Task: estimate the PBE+D3 result for InNaO in P4/mmm, tetragonal.
Answer: E$_{f}$ -0.99 eV atom⁻¹

When AgBiSe2 (P-3m1) is measured, the formation enthalpy is -94.1 kJ/mol (298 K, EMF).
Task: estimate the PBE+D3(BJ) result for silver bismuth selenide in P3m1, trigonal.
Answer: E$_{f}$ -0.07 eV atom⁻¹

Task: estimate the WC result for FeCoNi$_{2}$ in Pmm2, orthorhombic (remark: doubtful: it includes the strain energy of another functional's geometry).
Answer: E$_{f}$ -0.07 eV atom⁻¹

Task: estimate the r²SCAN+D3(BJ) result for CsTlClF$_{2}$ in Imm2, orthorhombic.
Answer: E$_{f}$ -2.17 eV atom⁻¹

Measurements on HfC (Fm-3m) find a formation enthalpy of -1.086 eV/atom.
Q: What does DFT (LDA) give for hafnium carbide in P$\bar{6}$m2, hexagonal (remark: doubtful: it includes the strain energy of another functional's geometry)?
A: The E$_{f}$ is -0.28 eV atom⁻¹.

Q: What does DFT (PBE) give for BaSnZrNbO$_{6}$ in P4mm, tetragonal?
A: The E$_{f}$ is -2.58 eV atom⁻¹.

Q: What does PET-OMat-S (machine-learned potential) give for AgS in F$\bar{4}$3m, cubic?
A: The E$_{f}$ is 0.14 eV atom⁻¹.

Q: What does DFT (PBEsol) give for NiPtGeSi in Pmn2$_{1}$, orthorhombic?
A: The E$_{f}$ is -0.55 eV atom⁻¹.

Task: estimate the DFT (LDA) result for nickel germanide in F$\bar{4}$3m, cubic.
Answer: E$_{f}$ 0.38 eV atom⁻¹

Q: What does DFT (PBE) give for Sr$_{2}$Cr$_{2}$In in C2/c, monoclinic?
A: The E$_{f}$ is 0.32 eV atom⁻¹.

Q: What does LAK give for WS3 in P4/ncc (remark: doubtful: it includes the strain energy of another functional's geometry)?
A: The E$_{f}$ is -0.41 eV atom⁻¹.

Q: What does DFT (PBE) give for Co$_{4}$GeSi$_{3}$ in P2$_{1}$, monoclinic?
A: The E$_{f}$ is -0.48 eV atom⁻¹.

Task: estimate the DFT (LDA) result for MnTi$_{2}$ZrO$_{6}$ in R3, rhombohedral (remark: doubtful: it includes the strain energy of another functional's geometry).
Answer: E$_{f}$ -3.10 eV atom⁻¹

Task: estimate the DFT (PBE) result for In$_{2}$ScLaO$_{6}$ in P$\bar{6}$m2, hexagonal (remark: doubtful: it includes the strain energy of another functional's geometry).
Answer: E$_{f}$ -2.22 eV atom⁻¹

Q: What does r²SCAN+D4 give for Li$_{4}$In$_{3}$GaSe$_{8}$ in R3m, rhombohedral (remark: doubtful: it includes the strain energy of another functional's geometry)?
A: The E$_{f}$ is -0.95 eV atom⁻¹.

Q: What does DFT (LDA) give for Ca$_{2}$BiTaO$_{6}$ in P2$_{1}$/c, monoclinic (remark: doubtful: it includes the strain energy of another functional's geometry)?
A: The E$_{f}$ is -2.78 eV atom⁻¹.

Task: estimate the MACE-MPA-0 (machine-learned potential) result for SrAlGe in P$\bar{6}$m2, hexagonal.
Answer: E$_{f}$ -0.47 eV atom⁻¹

Task: estimate the revTPSS result for Cd$_{6}$SSe$_{5}$ in Cm, monoclinic (remark: doubtful: it includes the strain energy of another functional's geometry).
Answer: E$_{f}$ -0.55 eV atom⁻¹

Task: estimate the PBE+rVV10L result for Hf3TiSe8 in C2/m (remark: doubtful: it includes the strain energy of another functional's geometry).
Answer: E$_{f}$ -1.26 eV atom⁻¹

Task: estimate the r²SCAN+rVV10 result for ZrRuSi$_{2}$ in Pmn2$_{1}$, orthorhombic (remark: doubtful: it includes the strain energy of another functional's geometry).
Answer: E$_{f}$ -0.72 eV atom⁻¹

Experiment gives SiC (phase not stated) a formation enthalpy of -65.3 kJ/mol (298 K, marked uncertain).
Task: estimate the SCAN result for wurtzite silicon carbide (remark: doubtful: it includes the strain energy of another functional's geometry).
Answer: E$_{f}$ -0.33 eV atom⁻¹

Q: What does WC give for Sc$_{2}$GaP$_{3}$ in P$\bar{6}$m2, hexagonal (remark: doubtful: it includes the strain energy of another functional's geometry)?
A: The E$_{f}$ is -0.89 eV atom⁻¹.

Task: estimate the DFT (PBEsol) result for Cu$_{5}$Cl$_{3}$Br$_{2}$ in Immm, orthorhombic.
Answer: E$_{f}$ -0.24 eV atom⁻¹

Q: What does DFT (PBEsol) give for TiGe3Si2N8 in Pm?
A: The E$_{f}$ is -0.68 eV atom⁻¹.

Q: What does DFT (PBE) give for α-titanium aluminum carbide 312?
A: The E$_{f}$ is -0.82 eV atom⁻¹.

Q: What does DFT (r2SCAN) give for Sn$_{2}$Si$_{3}$GeSb$_{8}$ in Pm, monoclinic?
A: The E$_{f}$ is 0.25 eV atom⁻¹.

Task: estimate the PBE+U result for orthorhombic gadolinium chromite.
Answer: E$_{f}$ -3.16 eV atom⁻¹

Task: estimate the DFT (PBE) result for CoAg$_{2}$Al$_{2}$ in R$\bar{3}$m, rhombohedral (spins ferromagnetic).
Answer: E$_{f}$ -0.13 eV atom⁻¹

Task: estimate the LAK result for InAlPAs in Pmm2 (remark: doubtful: it includes the strain energy of another functional's geometry).
Answer: E$_{f}$ -0.53 eV atom⁻¹

Q: What does DFT (PBE) give for GeZn$_{2}$O$_{3}$ in P3m1, trigonal?
A: The E$_{f}$ is -1.28 eV atom⁻¹.

Task: estimate the DFT (LDA) result for MoReS$_{4}$ in P$\bar{6}$m2, hexagonal (remark: doubtful: it includes the strain energy of another functional's geometry).
Answer: E$_{f}$ -0.76 eV atom⁻¹

When Ta2O5 (phase not stated) is measured, the formation enthalpy is -488.8 kcal/mol (298 K, combustion calorimetry).
Task: estimate the RPBE result for Ta2O5 in Cmmm (remark: doubtful: it includes the strain energy of another functional's geometry).
Answer: E$_{f}$ -2.64 eV atom⁻¹